Calculated properties

[one-shot HSE06 on r2SCAN+rVV10 orbitals and geometries] slab model of the orthorhombic Pbcn ZrO₂ (010) surface (free-standing, 8 cation layers), clean slab, indexed to a 5.0 × 5.6 × 5.2 Å bulk cell (remark: not checked against measurements; the Pbcn crystal isn't quite a minimum; it may have no barrier to the lower form; only metastable; the k-mesh can miss a band edge): ionisation energy (mean of both faces) = 5.31 eV, electron affinity (mean of both faces) = 1.21 eV, theoretical band gap (counting any surface states) = 4.09 eV